Crystal	Space group	Case	Method	Remark	Frequency of the lowest Γ-point optical mode (negative values denote imaginary frequencies) [cm-1]
Ca2MgSnN	P4/mmm	-	DFT (PBEsol)	-	70.91
ZrNbSi2Sb2	P4mm	-	PET-OMat-S (machine-learned potential)	-	101.4
MgNaN	Ama2	-	DFT (PBEsol)	-	-114.9
RbNaMg2Sb2	P4mm	-	PET-OMat-S (machine-learned potential)	-	59.29
V2CuRuNi2Ga2	C222	-	HISS	doubtful: it relaxed to a cell whose proportions differ from the given one's by over 8%	89.06
Nb3Cu2	I4/mmm	at 4 GPa	DFT (PBEsol)	-	108.5
Sc3GeTe2	Immm	on the lattice of Sc3SiTe2	r2SCAN meta-GGA	-	77.47
BaMg4Ga2Si	P4/mmm	-	r2SCAN meta-GGA	-	92.19